Calculations on Pb4Hf3TiO12 (space group Pc) with r2SCAN with the gap of HSE06, with independent particles yield a highest principal refractive index at 532 nm of 2.45.